Computed values

formula, symmetry, method, calculated direct band gap [eV], ρ_calc [g cm⁻³], energy relative to competing phases [meV/atom]
NaSrOsSiO6, F-43m, HSE06, 2.19, 6.79, 177